Computed values

At the CCSD(T)//ωB97X-D3(BJ) level, OH⁻ formation from gaseous Os(OH)4 by electron-induced ion-pair dissociation, leaving Os(OH)3⁺ (remark: not checked against measurements; a ground state's spin is unsure) shows a thermochemical threshold energy at 0 K of 9.33 eV.
At the ωB97M-V//ωB97X-D3(BJ) level, the gas-phase dissociative ionization e⁻ + Pd(CO)3 → Pd(CO)2⁺ + CO + 2 e⁻ (remark: not checked against measurements; far from the other functionals) shows a thermochemical threshold energy at 0 K of 8.83 eV.
At the PBE0-D3(BJ)//ωB97X-D3(BJ) level, OH⁻ formation from gaseous Sb(OH)2 by electron-induced ion-pair dissociation, leaving Sb(OH)⁺ (remark: not checked against measurements) shows a thermochemical threshold energy at 0 K of 9.75 eV.
According to PBE0-D3(BJ)//ωB97X-D3(BJ), the gas-phase dissociative electron attachment e⁻ + Hf(OMe)4(NCMe) → Hf(OMe)4⁻ + MeCN (NCMe: acetonitrile) (remark: not checked against measurements) has a thermochemical threshold energy at 0 K of 0.98 eV.
At the CCSD(T)//ωB97X-D3(BJ) level, the MoH + Cl⁻ channel of DEA to gaseous MoHCl (remark: not checked against measurements) shows a thermochemical threshold energy at 0 K of 0.33 eV.
According to B2GP-PLYP-D3(BJ)//ωB97X-D3(BJ), dissociative electron attachment to gas-phase VO(OH)2 yielding V(OH)2⁻ + O (remark: not checked against measurements; a ground state's spin is unsure) has a thermochemical threshold energy at 0 K of 6.20 eV.
At the r2SCAN-D4//ωB97X-D3(BJ) level, dissociative attachment of a free electron to an isolated CoS molecule producing Co and S⁻ (remark: not checked against measurements) shows a thermochemical threshold energy at 0 K of 1.82 eV.
At the ωB97M-V//ωB97X-D3(BJ) level, the gas-phase ion-pair formation e⁻ + AlCl3(PH3) → AlCl3⁻ + PH3⁺ + e⁻ (remark: not checked against measurements) shows a thermochemical threshold energy at 0 K of 9.34 eV.
According to ωB97M-V//ωB97X-D3(BJ), the gas-phase dissociative electron attachment e⁻ + BMe(NH3) → B(NH3) + CH3⁻ (remark: not checked against measurements) has a thermochemical threshold energy at 0 K of 3.76 eV.
According to ωB97M-V//ωB97X-D3(BJ), the gas-phase dissociative electron attachment e⁻ + MoF2 → MoF⁻ + F (remark: not checked against measurements; a ground state's spin is unsure) has a thermochemical threshold energy at 0 K of 4.38 eV.
According to B2GP-PLYP-D3(BJ)//ωB97X-D3(BJ), the WBr + O⁻ channel of DEA to gaseous WOBr (remark: not checked against measurements) has a thermochemical threshold energy at 0 K of 6.38 eV.
According to PBE0-D3(BJ)//ωB97X-D3(BJ), the gas-phase ion-pair formation e⁻ + ZnH(NEt2) → Zn(NEt2)⁺ + H⁻ + e⁻ (remark: not checked against measurements) has a thermochemical threshold energy at 0 K of 9.75 eV.
According to B2GP-PLYP-D3(BJ)//ωB97X-D3(BJ), the reaction CH2=NH(g) + e⁻ → HCNH(g) + H⁻(g) (parent molecule: methanimine) (remark: not checked against measurements) has a thermochemical threshold energy at 0 K of 3.45 eV.
At the B2GP-PLYP-D3(BJ)//ωB97X-D3(BJ) level, the gas-phase dissociative electron attachment e⁻ + IrF2(NH2) → IrF2 + NH2⁻ (remark: not checked against measurements) shows a thermochemical threshold energy at 0 K of 2.10 eV.
At the CCSD(T)//ωB97X-D3(BJ) level, the gas-phase dissociative electron attachment e⁻ + Sn(OH)3 → Sn(OH)2⁻ + OH (remark: not checked against measurements) shows a thermochemical threshold energy at 0 K of 1.25 eV.
According to r2SCAN-D4//ωB97X-D3(BJ), the gas-phase ion-pair formation e⁻ + Mo(iPrCp)2H2 → Mo(iPrCp)H2⁺ (rearranged) + iPrCp⁻ + e⁻ (remark: not checked against measurements) has a thermochemical threshold energy at 0 K of 9.53 eV.
According to B2GP-PLYP-D3(BJ)//ωB97X-D3(BJ), dissociative electron ionisation of an isolated TaHCl3 molecule giving neutral TaCl3, H⁺ and 2 outgoing electrons (remark: not checked against measurements; a ground state's spin is unsure) has a thermochemical threshold energy at 0 K of 16.36 eV.
According to ωB97M-V//ωB97X-D3(BJ), dissociative electron attachment to gas-phase Ge2H4 yielding GeH2⁻ + GeH2 (parent molecule: digermene) (remark: not checked against measurements) has a thermochemical threshold energy at 0 K of 0.52 eV.
At the CCSD(T)//ωB97X-D3(BJ) level, the gas-phase ion-pair formation e⁻ + SiCl2(PMe3) → SiCl2⁻ + PMe3⁺ + e⁻ (remark: not checked against measurements) shows a thermochemical threshold energy at 0 K of 7.74 eV.
According to B2GP-PLYP-D3(BJ)//ωB97X-D3(BJ), the SF5⁻ + CF3⁺ ion-pair channel of gas-phase CF3SF5 under electron impact (parent molecule: trifluoromethylsulfur pentafluoride) (remark: not checked against measurements) has a thermochemical threshold energy at 0 K of 7.65 eV.
According to ωB97M-V//ωB97X-D3(BJ), the gas-phase dissociative ionization e⁻ + CH2=C=O → CH2C⁺ + O + 2 e⁻ (parent molecule: ketene) has a thermochemical threshold energy at 0 K of 18.49 eV.
At the ωB97M-V//ωB97X-D3(BJ) level, the gas-phase dissociative electron attachment e⁻ + AlMe2(NHtBu) → AlMe(NHtBu) + CH3⁻ (remark: not checked against measurements) shows a thermochemical threshold energy at 0 K of 3.63 eV.
At the PBE0-D3(BJ)//ωB97X-D3(BJ) level, the gas-phase ion-pair formation e⁻ + PO2Br → PO2⁺ + Br⁻ + e⁻ (remark: not checked against measurements) shows a thermochemical threshold energy at 0 K of 10.52 eV.
At the B2GP-PLYP-D3(BJ)//ωB97X-D3(BJ) level, the gas-phase dissociative electron attachment e⁻ + SbMe → Sb + CH3⁻ (remark: not checked against measurements) shows a thermochemical threshold energy at 0 K of 2.07 eV.